Calculated properties

formula; symmetry; system; method; remark; WF [eV]
(0 1 0)-oriented TiZr2HfN4 surface; C2/m, no. 12; 7.9 Å film; r2SCAN+D3(BJ); -; 3.21
(0 0 1)-oriented AgAs2 surface; P21/c, no. 14; 7.7 Å film; r²SCAN; -; 5.01
(1 0 0)-oriented RuLaAsO surface; P4/nmm, no. 129; 6.1 Å film; r²SCAN; -; 3.62
(1 0 0)-oriented IrLaCa2 surface; Pnma, no. 62; 11.3 Å film; HSEsol; -; 2.99
(0 1 0)-oriented CuAu8Ge2 surface; C2/m, no. 12; 16.0 Å film; HISS; -; 4.83
Ti2NbIn; Cmcm; (001) surface, 9.4 Å film; r²SCAN; -; 4.35
Pt2AuSn4; -; (0001) film, about 9 Å thick (on the ordered crystal's own axes); r²SCAN; -; 4.07
(10-10)-oriented Ti3Hf3Ge2Si surface; P-62m, no. 189; 12.1 Å film; r²SCAN; -; 3.77
(1 0 0)-oriented Pb2Pd surface; I4/mcm, no. 140; 17.2 Å film; HISS; -; 3.99
(1 1 0)-oriented Pd3Se surface; Cmcm, no. 63; 9.1 Å film; r2SCAN+SOC; -; 5.00
VHfSe3Te; Cm, no. 8; isolated sheet, 1 layer; rVV10; doubtful; 5.25
ScMnRh2; Fm-3m; (110) surface, 4.4 Å film; PBEsol+SOC; -; 4.02